We ran HSE06 hybrid DFT on CaRhAlSi2 (I-4m2) and found that its energy of formation is -0.75 eV/atom. When BaRuNiAs2 (I-4m2) is calculated with r2SCAN meta-GGA, the energy of formation is -0.75 eV/atom. We ran HSE06 hybrid DFT on tetragonal Mg4GeS5 (I4, No. 79) (remark: doubtful: it includes the strain energy of another functional's geometry) and found that its energy of formation is -1.25 eV/atom. We ran r2SCAN+D3(BJ) on triclinic Al4SeS3Cl4 (P1, No. 1) and found that its energy of formation is -1.49 eV/atom.